Within r²SCAN+rVV10, AlCl3 adsorbed on bare α-Al2O3(0001) (coverage 0.73 per nm², intact) is found to have a shortest adsorbate–surface Cl–Al distance of 2.25 Å, a shortest adsorbate–surface Al–O distance of 1.88 Å and a largest adsorption-induced change in Al-Cl bond length of 0.322 Å.
Within rev-vdW-DF2, Al(CH₃)₂ClI adsorbed on the Al-terminated (001) face of θ-CuAl₂ after chlorine preadsorption to 8.2 atoms per nm² (1.46 nm² cell) (remark: the surface itself rearranges; the layer rearranges into a higher form than its reference, and a lower one may exist) is found to have a shortest Cl-Al distance (adsorbate Cl, surface Al) of 2.38 Å, a shortest I-Al distance (adsorbate I, surface Al) of 2.74 Å, a max. Al-C bond length (adsorbate) of 1.96 Å, an intra-adsorbate Al–Cl bond length of 2.36 Å and an intra-adsorbate Al–I bond length of 2.77 Å.
Within r²SCAN+rVV10, ZrCl4 adsorbed on bare NiAl(110) (coverage 1.08 per nm², intact) is found to have a shortest adsorbate–surface Cl–Al distance of 2.54 Å, a shortest adsorbate–surface Zr–Ni distance of 2.38 Å and a largest adsorption-induced change in Zr-Cl bond length of 0.165 Å.